Q: What does r2SCAN give for Pb3ZnSTeSe2 [Amm2] (remark: doubtful: the cell and its end members may not have kept one structure)?
A: The excess enthalpy over a mechanical mixture of Amm2 Pb3ZnSTe3 and Amm2 Pb3ZnSSe3 is 29.75 meV per atom.